Calculated properties

## cubic diamond (carbon), As_C-Be_C pair, charge +1, atom: Be with 6 C at 1.64 to 1.95 Å and 1 As at 1.97 Å, part of the defect
r2SCAN ΔSCF results
remark: such values missed their lab check, which had only other elements; one k-point can split like atoms by about 0.3 eV; functionals differ on Be's initial-state shifts
initial-state part of the Be 1s shift (relative to Be on C's site at charge -2): 7.97 eV
final-state (screening) part of the Be 1s shift (relative to Be on C's site at charge -2): -0.08 eV